DFT results

r²SCAN+rVV10 run on slab of Pca2_1 Hf0.5Zr0.5O2(111) in contact on both sides with the (111) surface of short-circuited rhodium electrodes, 6 cation planes thick, ordered alloy, fcc Rh strained to fit the film, abrupt single-domain model, polarization counted from cubic fluorite, with 1/2 O removed and 1/2 N added for each outermost cation at its top interface, polarized toward the top interface, at the interface that the polarization points away from (remark: not checked against measurements) finished: 2D density of Hf(film)···Rh(electrode) close contacts = 15.5 per nm², shortest distance from a film hafnium atom to an electrode rhodium atom = 2.95 Å, average Hf(film)–Rh(electrode) contact distance = 3.39 Å